Computed values

When a Si DB backed by three O atoms near the Si0.75Ge0.25(110)/SiO2 interface, Si0.75Ge0.25 strained to Si (4.3 Å into the amorphous SiO2 from interface 2, total charge 0, reaction: Si-H + NH3 → Si-NH2 + H2) is calculated with r²SCAN (remark: one path at one site in one model; an end point may not be fully relaxed; may include a change elsewhere in the stack; the path dips below its end; not checked against measurements), the energy of the final state relative to the neutral passivated site alone and NH3 in the gas is -0.03 eV.